First-principles data

crystal	symmetry	method	maximum spin magnetic moment on a single atom [μB]
Ba4CrO6	R-3c	r2SCAN	2.110
orthorhombic BaEuSi4	#62	PBE+U	6.730